Calculated properties

| Compound | Space group | System | Theory | Remark | ΔE_sub [eV] |
|---|---|---|---|---|---|
| Mg2Ga9Al | P4/mmm | Zn_Ga defect (site 1 of 4), 1 in 18 | PET-MAD-S 1.6 (machine-learned potential) | - | -0.13 |
| Cd4SiSe6 | Cc | In_Si defect, 1 in 4 | r²SCAN | - | 1.54 |
| Zr2TiMo3N6 | P312 | P_N defect, 1 in 18 | PBEsol | - | 2.42 |
| SrLaPd2As2 | P-3m1 | Ba_Sr defect, 1 in 4 | BLYP | doubtful: it includes the strain energy of another functional's geometry | 0.09 |
| MgNi2Cu3 | C2/m | Pt_Cu defect, 1 in 18 | PBEsol | - | -0.85 |
| GaB2P3 | P3m1 | Mg_Ga defect (site 1 of 2), 1 in 8 | HSE06 | doubtful: it includes the strain energy of another functional's geometry | 0.20 |
| Cd3SSeTe | Cc | Bi substituting for Te, 1 in 6 | r²SCAN | - | 2.20 |
| orthorhombic MgGeN2 | Pna21 | Au substituting for Mg, 1 in 8 | HSE06 | - | 5.71 |
| La2Ni2GeSi | P4mm | Zn_Si defect, 1 in 4 | BEEF-vdW | - | 0.90 |
| Mg2SiO4 | Cmc21 | Zr_Mg defect (4-fold site), 1 in 12 | r²SCAN | - | 3.60 |
| La4Ni3Sb8 | Fmm2 | Cd_Sb defect (site 3 of 3), 1 in 16 | r²SCAN | - | 1.70 |
| SrCu7O12 | Im-3 | C_O defect, 1 in 24 | SevenNet-0 (machine-learned potential) | - | 1.45 |